Formula  Symmetry  System  Method  Remark  Classical migration barrier in the [010] direction (no zero-point correction) [eV]  Em along [010] (with ZPE) [eV]
titanium monosilicide  Pnma, No. 62  diffusion of interstitial hydrogen  r2SCAN  not checked against measurements  0.64  0.66